Calculated properties

| formula | system | method | remark | adsorption energy (negative if bound) [eV] | change in adsorption energy from the clean surface (positive if weaker) [eV] |
|---|---|---|---|---|---|
| HCHO on the Ru(0001) surface at a trimethylenemethane precoverage of 2.9 nm⁻² | 1.02 nm² cell, tmm: trimethylenemethane | RPBE//rev-vdW-DF2 | the same calculation in rev-vdW-DF2 missed its lab check on clean surfaces | 0.19 | 0.78 |